Calculated properties

* Zr5HfN6 (P-6m2), (10-10) biaxial strain, ε = +2%: r2SCAN meta-GGA unit-cell edge length c 16.77 Å, ρ_calc 8.063 g/cc, average nearest-neighbour interatomic distance 2.280 Å, minimum first-shell distance around Zr 2.286 Å, distance from Zr to its farthest first-shell neighbor 2.343 Å, εzz (z normal to the (10-10) plane) -1.029 %
* Ni3Pt3Mn2 (P4mm), +2% uniaxial deformation along [100]: DFT (PBEsol) unit-cell edge length c 7.180 Å, ρ_calc 14.11 g/cc, average nearest-neighbour interatomic distance 2.519 Å, minimum first-shell distance around Mn 2.458 Å, distance from Mn to its farthest first-shell neighbor 2.775 Å, average strain perpendicular to the loading direction -0.735 %